compound; case; functional; remark; result
shorted MFM capacitor with a Pca21 ZrO2(001) ferroelectric layer and LaNiO3(001) electrodes (LaO termination); 8 cation planes thick, cubic perovskite LaNiO3 strained to fit the film, abrupt single-domain model, polarization counted from cubic fluorite, at the interface that the polarization points toward; r²SCAN+rVV10; "not checked against measurements; the electrode is strained by up to 5.7%; an electrode reconstructed"; "areal density of contacts from the film's Zr to the electrode's O 15.0 per nm²; shortest length of contacts from the film's Zr to the electrode's O 2.11 Å; mean length of contacts from the film's Zr to the electrode's O 2.14 Å; areal density of contacts from the film's O to the electrode's La 15.0 per nm²; shortest length of contacts from the film's O to the electrode's La 2.45 Å; mean length of contacts from the film's O to the electrode's La 2.48 Å"
shorted MFM capacitor with a Pca21 Hf0.5Zr0.5O2(001) ferroelectric layer and LaNiO3(001) electrodes (NiO2 termination); 8 cation planes thick, ordered alloy, cubic perovskite LaNiO3 strained to fit the film, abrupt single-domain model, polarization counted from cubic fluorite, at the interface that the polarization points toward; r²SCAN+rVV10; "not checked against measurements; the electrode is strained by up to 6.2%; an electrode reconstructed"; "areal density of contacts from the film's Zr to the electrode's O 11.4 per nm²; shortest length of contacts from the film's Zr to the electrode's O 2.28 Å; mean length of contacts from the film's Zr to the electrode's O 2.36 Å; areal density of contacts from the film's Hf to the electrode's Ni 11.4 per nm²; shortest length of contacts from the film's Hf to the electrode's Ni 2.89 Å; mean length of contacts from the film's Hf to the electrode's Ni 3.09 Å"
(001)-oriented SrRuO3/P4mm-PbZr0.5Ti0.5O3/SrRuO3 heterostructure with SrO-terminated electrodes under short-circuit boundary conditions; 17 cation planes thick, ending in (Zr,Ti)O2, ordered alloy, cubic perovskite SrRuO3 strained to fit the film, abrupt single-domain model, at the interface that the polarization points away from; r²SCAN+rVV10; not checked against measurements; "areal density of contacts from the film's Zr to the electrode's O 3.1 per nm²; shortest length of contacts from the film's Zr to the electrode's O 2.21 Å; mean length of contacts from the film's Zr to the electrode's O 2.21 Å; areal density of contacts from the film's Ti to the electrode's O 3.1 per nm²; shortest length of contacts from the film's Ti to the electrode's O 2.31 Å; mean length of contacts from the film's Ti to the electrode's O 2.31 Å"